Simulation summary

Calculations on the (110) facet of tetragonal Al$_{2}$CoTa (P4/mmm) (film thickness 12.0 Å) with PBEsol yield a calculated electronic band gap of 0.00 eV.
Calculations on MgZnSe2 (Pmc21) with r2SCAN yield a calculated electronic band gap of 2.51 eV.
With HSE06, we obtain for In3Cu2Co2Sb3 (P3m1) a calculated electronic band gap of 0.00 eV.
With HSE06, we obtain for the (11-20) surface of CaVGe3 (P63/mmc) (12.3 Å film) a calculated electronic band gap of 0.00 eV.
With LDA, we obtain for the (110) facet of tetragonal GaZn$_{2}$Au (P4/mmm) (film thickness 4.9 Å) a calculated electronic band gap of 0.00 eV.
With HSE06, we obtain for the (101) facet of tetragonal VTi$_{4}$Ge$_{3}$ (I4/mcm) (film thickness 11.1 Å) a calculated electronic band gap of 0.00 eV.
Calculations on orthorhombic Hf$_{2}$ZrSe (Cmcm) with LDA yield a calculated electronic band gap of 0.00 eV.
Calculations on rhombohedral Al$_{3}$Ga$_{2}$InP$_{6}$ (R3) with HSE12s yield a calculated electronic band gap of 2.26 eV.
Calculations on cubic BeRu$_{2}$Cr (Fm$\bar{3}$m) with PBEsol+DMFT yield a calculated electronic band gap of 0.00 eV.
Calculations on the (001) facet of cubic ReSeTe (F$\bar{4}$3m) (film thickness 10.2 Å) with HSE06 yield a calculated electronic band gap of 0.00 eV.
With PBEsol, we obtain for monoclinic Pt$_{2}$K$_{4}$Te$_{3}$Se (Cm) a calculated electronic band gap of 0.74 eV.
With PBEsol, we obtain for tetragonal Ni$_{2}$PtRh (P4mm) a calculated electronic band gap of 0.00 eV.
With HISS+SOC, we obtain for CaH$_{4}$Pt (Immm, #71) a calculated electronic band gap of 2.00 eV.
With MGGAC, we obtain for a (0001) film of NbAu4 (about 12 Å thick ({111} on the underlying cubic axes), with Ni for the outermost Au) a calculated electronic band gap of 0.00 eV.
With HSE06, we obtain for tetragonal W$_{2}$Ca$_{3}$N$_{6}$ (I4/mmm) a calculated electronic band gap of 0.00 eV.
With rVV10, we obtain for an ultrathin sheet of trigonal zinc indium selenide (P3m1) (2 ML) a calculated electronic band gap of 0.00 eV. Experimentally, bulk ZnIn2Se4 (phase not stated) has a band gap of 1.82 eV (single crystal, photoelectric measurements).